Task: estimate the r²SCAN+rVV10 result for one NO molecule in densified non-crystalline SiO2 (at one cell's bottleneck, in a ring of 8 Si and 8 O atoms, centred 2.05 Å from the nearest atom of the undisturbed glass, closest contact O to O 2.46 Å, at the transition state) (remark: the glass is a bond-switching model; the search can miss sites where the gas takes an electron or reacts).
Answer: ω_harm of the guest (highest mode, fixed host) 1970 cm-1, 2nd highest guest harmonic frequency in the frozen-host approximation 340 cm-1, 3rd highest guest harmonic frequency in the frozen-host approximation 270 cm-1, 4th highest harmonic frequency of the guest (host atoms fixed) 210 cm-1 and 5th highest harmonic frequency of the guest (host atoms fixed) 200 cm-1